Calculated properties

CoPSe (P2₁3), (001)-oriented surface, 13.8 Å thick layer / DFT-r2SCAN / computed band gap: 0.41 eV
InGa3TeS3 (P3m1), Zn substituting for Ga (site 1 of 3), 1 in 12 / r²SCAN+D3(BJ) (remark: doubtful) / cell spin magnetic moment: 0.317 Bohr magnetons / highest spin moment of any atom: 0.029 Bohr magnetons
FeIr₂Ni₈ (C2/m) / HISS / mean density of states in a window of roughly ±0.4 eV centred on E_F: 0.292 states/eV per atom / degree of spin polarisation around E_F: -23.41 % / highest spin moment of any atom: 3.450 Bohr magnetons
ordered PdGe₀.₅Si₀.₅ (P4mm), (110)-oriented surface, 9.6 Å thick layer / DFT-r2SCAN / mean distance to the closest neighbouring atom: 2.462 Å / geometric slab thickness excluding atomic radii: 7.514 Å / shortest nearest-neighbor distance: 2.399 Å
SnGe₄SSe₄ (Cm), neutral Oᵢ, 30 atoms per supercell / DFT-HSE06 / computed widest gap in the density of states around E_F: 0.295 eV / computed E_gap (HOMO-LUMO): 0.000 eV
YbCuAs2 (P4/nmm), (100) surface, 9.7 Å film / r²SCAN+SOC / mean density of states in a window of roughly ±0.2 eV centred on E_F: 2.268 states/eV per atom
ordered In₀.₅Al₀.₅Cl₃, S(Cl) in a sheet, 1 out of 24 / DFT-PBEsol / ionization potential: 7.46 eV
Y6AlSb2 (P-62m), (10-10) surface, 7.1 Å film / DFT-PBEsol / γ_surf: 1.04 J m-2
FeAg₃C₆N₆ (P3̄1m), P(C), 1 out of 12 / DFT-HSE06 / cell spin magnetic moment: 1 Bohr magnetons / highest spin moment of any atom: 0.982 Bohr magnetons
WMoGe₂Si₂ (Amm2), neutral Ge(Si) (next to 3 Ge, 3 Mo, 2 Si and 2 W), 36 atoms per supercell / DFT-r2SCAN / mean density of states in a window of roughly ±0.4 eV centred on E_F: 0.150 states/eV per atom
Ti₂N (P3̄1m), (112̄0)-oriented surface, 10.2 Å thick layer / HISS / vacuum work function: 3.03 eV
D024 TiPd₃, In(Pd) (site 2 of 2), 1 out of 36 / DFT-r2SCAN / ΔE_sub: 0.71 eV
Ti₈MnWCo₂ (C2/m) / DFT-r2SCAN / mean atomic volume: 14.7 Å3/atom
Sc₄Pt₂AuAg (R3̄m), (112̄0)-oriented surface, 4.7 Å thick layer / DFT (LDA) / computed band gap: 0.00 eV
ZrMnFeP2 (I-4m2) / PBEsol+DMFT / largest persistent d-electron local moment in the paramagnet: 0.208 Bohr magnetons / highest instantaneous on-site magnetic moment of the d electrons: 1.806 Bohr magnetons
Sc₂AgGa (Fm3̄m), neutral Sc(Ga), 32-atom cell, μ_i = μ_i(pure element) / DFT-HSE06 (remark: doubtful: it includes the strain energy of another functional's geometry) / E_form: 2.99 eV
BaNiSn₂ (R3̄m), (112̄0)-oriented surface, 8.7 Å thick layer / r²SCAN+rVV10 / vacuum work function: 3.40 eV
YPo (Fm3̄m), (101̄0)-oriented surface, 5.1 Å thick layer / DFT-PBEsol / ionization potential: 3.57 eV
Co₂PtNi₂ (I4/mmm) / DFT-HSE06 (remark: doubtful: the run may have ended in a false, metastable or unconverged electronic or spin state) / net spin moment: 1.22 μB/atom
Pt₅GaBi (P4/mmm), Ag(Bi), 1 out of 4 / DFT-r2SCAN / mean density of states in a window of roughly ±0.4 eV centred on E_F: 0.500 states/eV per atom
Ti₅P₃ (P6₃/mcm), neutral v(Ti) (8-fold site), P-rich case, periodic cell with 32 atoms / DFT-PBEsol / E_form: -0.15 eV
Rh₂Ga₂Ge (C2/m) / DFT-r2SCAN / mean density of states in a window of roughly ±0.4 eV centred on E_F: 0.470 states/eV per atom
W₃Al (Pm3̄n), In(Al), 1 out of 8 / SCAN (remark: doubtful: it includes the strain energy of another functional's geometry) / ΔE_sub: 2.06 eV
RbTlS (P3m1) / DFT-HSE06 / cell parameter a: 4.361 Å / c: 6.426 Å / mass density: 5.051 g/cm3 / mean distance to the closest neighbouring atom: 2.989 Å / shortest nearest-neighbor distance: 2.885 Å